At the DFT (PBE) level, ordered Hf0.5Zr0.5O2 (P-4m2) (+1% [110] uniaxial strain) shows a V/N of 11.5 Å³/atom.